Calculations on the YIrZn (100) surface in Cmcm, orthorhombic (6.2-Å-thick slab) with r2SCAN yield a density of states within about 0.2 eV of the Fermi level of 0.434 states/eV per atom. Calculations on the rock-salt ThN (001) surface (7.7-Å-thick slab) with HISS yield a density of states within about 0.2 eV of the Fermi level of 0.277 states/eV per atom. With OFR2, we obtain for V3Mo in Cmcm a density of states within about 0.2 eV of the Fermi level of 1.357 states/eV per atom. Calculations on Ti₂Pt₃Zn₂ in R3̄m, rhombohedral with optB88-vdW yield a density of states within about 0.2 eV of the Fermi level of 0.561 states/eV per atom. Calculations on the Sc₄GaC₂Sb (112̄0) surface in P6̄m2, hexagonal (8.3-Å-thick slab) with HSE06 yield a density of states within about 0.2 eV of the Fermi level of 0.223 states/eV per atom. With PBEsol, we obtain for the CoPdP (100) surface in P4/nmm, tetragonal (8.9-Å-thick slab) a density of states within about 0.2 eV of the Fermi level of 0.549 states/eV per atom. With r2SCAN, we obtain for the TiRuPtAl (110) surface in P4mm, tetragonal (8.9-Å-thick slab) a density of states within about 0.2 eV of the Fermi level of 0.302 states/eV per atom. Calculations on TiAl in Pmma, orthorhombic with LDA yield a density of states within about 0.2 eV of the Fermi level of 1.113 states/eV per atom. With r2SCAN+SOC, we obtain for the (001) surface of Pt2Cu in I4/mmm (11.2 Å film) a density of states within about 0.2 eV of the Fermi level of 1.278 states/eV per atom. Calculations on LaPdBi₂ in P4/nmm, tetragonal with r2SCAN yield a density of states within about 0.2 eV of the Fermi level of 0.625 states/eV per atom. With r2SCAN+SOC, we obtain for a thin (110)-oriented layer of YbIr (~12 Å thick, outermost Ir replaced by Co) (remark: 4f moments left out) a density of states within about 0.2 eV of the Fermi level of 0.575 states/eV per atom, a largest spin moment on one atom of 1.800 μB and a largest orbital moment on one atom, in size of 0.082 μB. Calculations on the CaMgAl (101̄0) surface in P6̄2m, hexagonal (13.5-Å-thick slab) with r2SCAN (remark: doubtful) yield a density of states within about 0.2 eV of the Fermi level of 0.568 states/eV per atom. With r2SCAN, we obtain for a thin (110)-oriented layer of In₂Te (thickness t ≈ 12 Å) a density of states within about 0.2 eV of the Fermi level of 0.312 states/eV per atom. Calculations on the WMo₂Ge₆ (010) surface in Immm, orthorhombic (16.4-Å-thick slab) with r2SCAN+SOC yield a density of states within about 0.2 eV of the Fermi level of 0.415 states/eV per atom. With PBEsol, we obtain for CaPdBi in F-43m a density of states within about 0.2 eV of the Fermi level of 0.709 states/eV per atom, a mean Fermi velocity of 4.718 10⁵ m/s, a shear modulus (Hill average) of 25.13 GPa, a Young's modulus (Hill average) of 66.72 GPa, an elastic constant C11 of 109.8 GPa and an elastic constant C12 of 41.74 GPa. With PBEsol, we obtain for ordered Ta₀.₅Nb₀.₅W₂ in P3̄m1, trigonal a density of states within about 0.2 eV of the Fermi level of 0.426 states/eV per atom, a shear modulus (Hill average) of 120.9 GPa, a Young's modulus (Hill average) of 317.1 GPa, an elastic constant C11 of 435.3 GPa, an elastic constant C12 of 195.7 GPa and an elastic constant C13 of 208.6 GPa. With HISS, we obtain for the BaZn (112̄0) surface in P6₃/mmc, hexagonal (11.5-Å-thick slab) a density of states within about 0.2 eV of the Fermi level of 0.667 states/eV per atom. With WC, we obtain for a thin (110)-oriented layer of MgLaNiAl (slab thickness of about 8 Å, indexed in the ordered cell, Al atoms nearest the surface replaced with In) a density of states within about 0.2 eV of the Fermi level of 0.757 states/eV per atom. Calculations on the ordered Hf₀.₅Ti₀.₅C (100) surface in Pmmn, orthorhombic (9.5-Å-thick slab) with HISS+SOC yield a density of states within about 0.2 eV of the Fermi level of 0.158 states/eV per atom. Calculations on the (11-20) surface of Y4CuZn2Ga in R-3m (9.9 Å film) with PBEsol yield a density of states within about 0.2 eV of the Fermi level of 1.060 states/eV per atom. With OFR2, we obtain for Au₄In₂Sb in R3̄m, rhombohedral a density of states within about 0.2 eV of the Fermi level of 0.414 states/eV per atom. Calculations on the LaYBiTe (112̄0) surface in R3m, rhombohedral (6.7-Å-thick slab) with r2SCAN+SOC yield a density of states within about 0.2 eV of the Fermi level of 0.474 states/eV per atom. Calculations on a sheet of NiTa2Se6 in C2/m (1 layer) with r2SCAN+rVV10 yield a density of states within about 0.2 eV of the Fermi level of 0.168 states/eV per atom. With r2SCAN, we obtain for Ta2WAl in P4/mmm a density of states within about 0.2 eV of the Fermi level of 0.491 states/eV per atom and a mean Fermi velocity of 3.871 10⁵ m/s.